First-principles data

* HfTa2Nb3N6 in Pm, point defect Ta_Nb⁰ (site 2 of 3), 24-atom supercell, referenced to the pure elements: r2SCAN meta-GGA (remark: doubtful: it includes the strain energy of another functional's geometry) formation energy 0.1 eV
* ordered CdS0.5Se0.5 in R3m: PET-OMAD-S+D3(BJ) (machine-learned potential) ΔHf -0.6 eV atom⁻¹
* Ta2O5 in Cmmm, (110) face, 3.7 Å slab: optB88-vdW specific surface energy 0.8 J m⁻²
* Hf2TaNb2N5 in Imm2: SCAN electronic DOS in a window of about ±0.4 eV centered on the Fermi energy 0.350 states/eV per atom
* ScZnSi in P-6m2, point defect Ti_Sc, x_Ti = 25%: WC electronic DOS in a window of about ±0.4 eV centered on the Fermi energy 0.435 states/eV per atom
* wurtzite CdS in P63mc: B3LYP calculated energy gap 2.5 eV; vs measured: band gap 2.42 eV (hexagonal)
* NaAgSc2Te2Se2 in P4/mmm, Mg substituting for Ag, 1 in 4: PET-OMat-S (machine-learned potential) energy of substitution -1.7 eV
* zinc-blende InP in F-43m, (110) surface, 6.3 Å film: PBE+D3(BJ) valence band maximum below the vacuum level 5.2 eV; vs measured: ionisation energy 5.68 eV (single crystal, (110) face, photoelectric threshold)
* SnPtTeSSe2, sheet: DFT (PBEsol) (remark: doubtful) conduction band minimum below the vacuum level 4.4 eV
* Pt3S2Se4 in C2/m, sheet, 1 layer: PBE0 conduction band minimum below the vacuum level 3.9 eV
* MnTe2 in Pa-3, point defect Bi_Te, x_Bi = 6.25%: HSEsol net spin magnetic moment per cell 31.98 μ_B, highest spin magnetic moment among all atomic sites 4.266 μ_B
* ordered In0.5Ga0.5N in Pmn21, (100) face, 5.1 Å slab: DFT (PBE) valence band maximum below the vacuum level 5.3 eV
* 1T-CrTe2 in P-3m1, nanosheet, 5-layer: rev-vdW-DF2 electronic DOS in a window of about ±0.2 eV centered on the Fermi energy 0.538 states/eV per atom, spin polarization near the Fermi level 51.48 %, highest spin magnetic moment among all atomic sites 2.701 μ_B
* ordered GeS0.5Se0.5 in Pmc21: rev-vdW-DF2 a-axis length 3.787 Å, b 4.357 Å, c 10.81 Å, mass per unit volume 4.770 g/cm3, mean nearest-neighbour distance 2.485 Å, mean layer spacing 5.407 Å
* CuCr2S4 in I41/amd, point defect V_Cu⁰, 28-atom simulation cell: DFT (PBEsol) electronic DOS in a window of about ±0.4 eV centered on the Fermi energy 0.422 states/eV per atom, spin polarization near the Fermi level 76.11 %, net spin magnetic moment per cell 19.12 μ_B, highest spin magnetic moment among all atomic sites 2.355 μ_B
* AuCuSn2 in P-3m1: DFT (PBE) volume 21 Å^3/atom